Calculations on the splitting of Co(CH2CHCH2)(CO)3* into Co(CH2CHCH2)(CO)2* and CO* on the silicon-terminated (111) face of CoSi2 already carrying 8.1 adsorbed hydrogen atoms per square nanometer (in-plane cell area 1.49 nm²) with harmonic transition-state theory on r2SCAN+rVV10//rev-vdW-DF2 (remark: the same calculation in rev-vdW-DF2 missed its lab check on clean surfaces' barriers; the layer has a lower arrangement that the search missed; may be too fast, as any rise to the separated fragments isn't counted) yield a log10(k_f/s⁻¹) at 200 °C of 10.4, a log10(k_f/s⁻¹) at 300 °C of 10.8 and a log10(k_f/s⁻¹) at 400 °C of 11.1.
Calculations on the reaction Si-O + HCl → Si-Cl + H-O of one molecule with one Si-O bond in amorphous SiOₓ with x = 1.5 (modelled as Si44O66) (at one 1.66 Å bond picked for a low transition state, with the attacked Si bonded to 3 O and 1 Si, and the leaving O to 2 Si at an angle of 121° to the bond) with PBE0-D3(BJ) on r2SCAN+rVV10 geometries (remark: the same calculation in r2SCAN+rVV10 missed its lab check on reaction energies; the glass is a bond-switching model) yield a ΔE_r with respect to the isolated gas molecule and the empty glass host (exothermic if < 0) of 0.22 eV.
With DD-RSH-CAM, we obtain for a Sr substitutional on In in cubic Al3InP4 in P-43m, no. 215 (atomically ordered alloy) (remark: a charge may not be stable; this method missed its lab check) a triple donor level (3+/2+) above E_v of 0.09 eV and a triple donor level (3+/2+) below E_c of 2.46 eV.
With harmonic transition-state theory on RPBE//rev-vdW-DF2, we obtain for the decomposition of surface-bound Ir(CH2CHCH2)3 to surface-bound Ir(CH2CHCH2)2(CH2CCH2) and H on Ir(211) with 7.7 coadsorbed CO per nm² (in-plane cell area 1.82 nm²) (remark: may be too fast, as any rise to the separated fragments isn't counted; the reactant is unbound in this method, so this means little) a log10(k_f/s⁻¹) at 200 °C of 1.5, a log10(k_f/s⁻¹) at 300 °C of 3.5 and a log10(k_f/s⁻¹) at 400 °C of 4.9.
With LAK on r2SCAN geometries, we obtain for an O atom (bonded to 2 Ga and 1 Zn; to 1 Ga and 2 Zn without the defect; 2.46 Å from the defect) at an O vacancy holding one H (charge +1; as H on metal; the missing O was bonded to 2 In and 1 Ga; nearest metals Ga at 1.7 Å, In at 2.2 Å, In at 2.3 Å, Ga at 3.0 Å and Zn at 3.1 Å) in InGaZnO4 in a low-density amorphous state at 4.75 g/cm³ (remark: such values missed their lab check; a learned potential made the glass; the sign means little, as η is near 1) a ¹⁷O quadrupole coupling constant (C_Q) of -4.32 MHz.
Calculations on the recoil ejection of Hf from the surface of hydroxylated monoclinic HfO2(-111), with 2.3 terminal OH and 2.3 bridging OH per nm², then modified (OH replaced by F: 3.1 per nm²) (kick along the outward normal to the Hf atom, which has 6 Hf-O and 1 Hf-F bonds to the surface and lies 2.01 Å below the highest atom, 1.31 nm² cell at 0 K) with r2SCAN+rVV10 on r2SCAN geometries (remark: not checked against measurements) yield an unrelaxed binding energy of Hf (cost of removal as a neutral atom, all atoms fixed) of 25.83 eV.
With LAK on r2SCAN geometries, we obtain for a Ga atom (bonded to 5 O; 3.25 Å from the defect) at interstitial H (charge -1; as H on metal; nearest metals Ga at 1.6 Å, Ga at 1.8 Å, Zn at 2.8 Å, Ga at 3.1 Å and In at 3.2 Å) in amorphous phase of In-Ga-Zn-O with 1:4:1 cation stoichiometry (remark: such values missed their lab check; a learned potential made the glass; usually not the lowest form at this charge) a C_Q(⁷¹Ga) of 17.4 MHz.
Calculations on the N_Si defect near the polar-face SiO2/4H-SiC interface (in 4H-SiC, 0.6 Å from C-face SiO2/4H-SiC(000-1) interface 2, site coordinated by 4 C) with hybrid DFT (HSE06) (remark: one site in one model; its depth differs with its charge; this method missed its lab check) yield an A_iso(14N) of the atom with the highest spin population, q = +2 of 32.9 MHz.
Calculations on an As vacancy near the interface of Al2O3 on As-terminated GaAs(001) (3.6 Å into the GaAs from interface 1, the upper As-terminated (001) face of GaAs against Al2O3, at a site bonded to 4 Ga) with TASK (remark: one site in one model; includes a wider rearrangement of the stack; the defect moves or rebonds away from this site; not converged with the cell's size; the same calculation in HSE06 missed its lab check) yield an effective correlation energy U_eff at charge state 0 of 0.11 eV.
With RPBE//r2SCAN+rVV10, we obtain for the reaction GeH3SiH3(g) + H* → SiH3* + GeH4(g) (exchange with a surface group; the molecule's Si atom gives one of its own H atoms to the leaving group, and takes the surface's) at a surface Ge atom on Ge(001)-(2×1):H (A = 2.56 nm² per surface cell) (remark: not checked against measurements) an adsorption energy of the reactant before it reacts (negative values mean binding) of 0.36 eV, an E_rxn (separated products vs. separated reactants) of -0.12 eV, an energy change from separated reactants to products still adsorbed on the surface of 0.10 eV and an energy required to desorb the gaseous product of -0.22 eV.
With BEEF-vdW on rev-vdW-DF2 geometries, we obtain for an ordered monolayer of the amine C8H19N (R-NH2 → RNH2*, R = octyl) on bare Rh(111) substrate (remark: not checked against measurements; a small difference, which magnifies errors) a differential reaction energy per molecule from 4.02 to 4.60 molecules/nm² (negative = favorable) of -0.4 eV and a differential reaction energy per molecule from 4.60 to 5.36 molecules/nm² (negative = favorable) of -1.4 eV.
Calculations on a Li substitutional on Zn paired with a Li substitutional on Zn in sphalerite SeZn (charge 0, atom: Li with 3 Se at 2.43 to 2.45 Å, part of the defect) with HSE06 ΔSCF on r2SCAN geometries (remark: such values missed their lab check, which had only other elements) yield a Li 1s core-level binding energy shift relative to substitutional Li on the Zn site in charge state -1 of 1.13 eV.
With DFT (r2SCAN), we obtain for a Ga atom (bonded to 5 O; 3.67 Å from the defect) at interstitial H (charge +1; as a hydroxyl; nearest metals Ga at 2.4 Å, Ga at 2.5 Å, Ga at 3.2 Å, Ga at 3.2 Å and In at 3.5 Å) in amorphous phase of In-Ga-Zn-O with 2:3:1 cation stoichiometry (remark: not checked against measurements; a learned potential made the glass; includes a lasting rearrangement of the glass; without the cell's charged background, about 0.2 eV higher per unit of positive charge; with the core hole its sign may differ) an initial-state Ga 1s core-level shift (CLS) from the mean Ga binding energy in the defect-free film of -0.41 eV and an initial-state Ga 1s core-level shift (CLS) from the same atom's binding energy in the pristine structure of -0.01 eV.
With hybrid DFT (HSE06), we obtain for an Au substitutional on Ga in zinc-blende GaP in F-43m, no. 216 (lowest-energy configuration for each charge state) (remark: not checked against measurements) a lowest eigenvalue of the elastic dipole tensor in charge state -1, with the Fermi level at the VBM (positive for lattice expansion) of -2.7 eV, a P_2 (principal elastic dipole components ordered P_1 ≤ P_2 ≤ P_3, positive = expansive), q = -1, E_F = E_VBM of 3.3 eV and a maximum eigenvalue of the elastic dipole tensor P_ij for q = -1 and E_F = E_VBM (positive = expansive) of 3.3 eV.
Calculations on a La substitutional on Zr paired with a N substitutional on O in tetragonal O4SiZr in I4_1/amd, no. 141 (charge 0, spin 1, about Cs symmetry, nucleus: Si with 3 O at 1.58 to 1.60 Å and 1 N at 1.79 Å, 1.79 Å from the atom with the most spin) with DD-PBE0 on HSE06 geometries (remark: the ground state is unsure; the isotropic part lacks core polarization) yield an isotropic hyperfine constant a(²⁹Si) of 24.5 MHz and an A_dip(²⁹Si) (A∥ = A_iso + 2A_dip) of -0.35 MHz.
With DD-r2SCAN, we obtain for a Cu substitutional on Ti in tetragonal O3SrTi in I4/mcm, no. 140 (net spin moment: 1 μB for charge +2, 0 μB for charge +1) (remark: a lower electronic state was found; depends on the cell's size; may include a distortion of the host itself; such values missed their lab check) an E_em^vert (e⁻ capture, initial q = +2) of 1.58 eV and a vertical absorption energy for exciting a valence band electron to the defect at charge +2 of 2.17 eV.
With LAK on r2SCAN geometries, we obtain for an O atom (of a hydroxyl; neighbours Ga at 1.94 Å (which has 3 O), Zn at 2.10 Å (4 O), Zn at 2.12 Å (4 O); H at 0.971 Å; 0.97 Å from the defect) at interstitial H (charge -1; as a hydroxyl; nearest metals Ga at 2.4 Å, Zn at 2.5 Å, Ga at 2.7 Å, Zn at 2.8 Å and Ga at 2.9 Å) in gallium zinc oxide (amorphous, 2 Ga per 1 Zn) (remark: such values missed their lab check; a learned potential made the glass; metals trap two of the electrons; includes a lasting rearrangement of the glass) a ¹⁷O quadrupole coupling constant (C_Q) of -6.76 MHz and an EFG asymmetry parameter η of 0.65.
With DFT (r2SCAN), we obtain for Si substituting for As at the As-core Lomer edge dislocation in cubic AsGa in F-43m, no. 216 (Burgers vector 1/2⟨110⟩, line along ⟨110⟩, glide plane (001), core structure: 5/7 ring, one defect per 16.0 Å of line) (remark: the crystal between the cell's cores is strongly sheared) a shortest interatomic distance to Si at the core in charge state -1 of 2.35 Å, a Löwdin atomic charge of Si at the dislocation core (defect charge state -1) of 0.04 e, a core-centre distance of the minimum-energy site, charge -1 of 1.9 Å and a Voronoi excess volume, before segregation, of its most favourable core site at charge -1 of 4.2 %.
With BEEF-vdW on rev-vdW-DF2 geometries, we obtain for an ordered monolayer of the amine C4H11N (R-NH2 → RNH2*, R = butyl) on bare Ni(111) (3.85 molecules per nm², 1 per cell) (remark: not checked against measurements; uncertain by about 0.2 μB) a Δμ_spin of the ferromagnetic slab (coated − uncoated) of -0.2 μB per molecule.
Calculations on the band of the skeletal bend at CH bonded to two C and Ru (mixed with the skeletal bend at Ru bonded to five C and three Ru; bend of CH bonded to two C and Ru; the highest in wavenumber of 3 such; 2 modes per cell) at the reacting site after the step RuCp2 → Ru(C5H5)* + C5H5* on adsorbate-free Ru(0001) (in-plane cell area of 1.0 nm²) with DFT (PBEsol) (remark: not checked against measurements; the product may have lower forms) yield an infrared intensity per cell for polarization perpendicular to the surface of 0.2 km/mol.
With HSE06 on r2SCAN geometries, we obtain for an O atom (bonded to 2 In and 1 Zn; 3.20 Å from the defect) at interstitial H (charge -1; as a hydroxyl; nearest metals Zn at 2.4 Å, In at 2.4 Å, Zn at 2.4 Å, In at 2.5 Å and Zn at 2.9 Å) in amorphous In-Ga-Zn oxide (In:Ga:Zn = 5:1:6) (remark: such values missed their lab check; a learned potential made the glass; the structure isn't a minimum in HSE06; it may ionize in a larger cell; metals trap two of the electrons, and in HSE06 such forms are almost never as stable as charge +1) a ¹⁷O quadrupole coupling constant (C_Q) of 4.83 MHz.
Calculations on an O atom (bonded to 3 In and 1 Zn; 3.91 Å from the defect) at an O vacancy (charge 0; the missing O was bonded to 4 In; nearest metals In at 1.4 Å, In at 2.0 Å, In at 2.4 Å, In at 2.8 Å and Zn at 3.7 Å) in indium zinc oxide (amorphous, 2 In per 1 Zn) with LAK on r2SCAN geometries (remark: such values missed their lab check; a learned potential made the glass; the sign means little, as η is near 1) yield a ¹⁷O quadrupole coupling constant (C_Q) of -3.07 MHz.
Calculations on B at the coincidence-site interface formed by Ir(111) and wurtzite-type AlN(000-1) with N termination (A = 0.77 nm² per solute, coincidence lattice of 4:3 surface meshes, azimuthal rotation 30°, AlN strained by 1% and 1%) with DFT (PBEsol) (remark: the same calculation in r2SCAN missed its lab check; an idealized interface, with no sites tried inside the AlN; the fracture surfaces are metastable; includes a transfer of charge that parted faces wouldn't have) yield a ΔW_sep per solute atom (Rice-Wang), solute on the AlN fracture surface, negative for embrittlement of -3.51 eV.
Calculations on an O atom (bonded to 3 Hf at 2.07 to 2.23 Å; 0.0 Å from the defect's centre; 1.6 Å into the amorphous HfO2 from the interface) at an O dangling bond (backed by three Hf) (charge -1; 1.6 Å into the amorphous HfO2 from the interface) in a stack of amorphous HfO2/monolayer WS2 stack with PBEsol ΔSCF on HSE06+D3(BJ) geometries (remark: atoms' shifts narrowly missed their lab check; one small model of the interface) yield an O 1s binding energy shift relative to the average inside the defect-free amorphous HfO2 of -1.15 eV, an initial-state contribution to the O 1s core-level shift relative to the mean line position inside defect-free amorphous HfO2 of -0.96 eV and an O 1s binding energy shift arising from final-state effects, relative to the average line inside the amorphous HfO2 in the absence of the defect of -0.19 eV.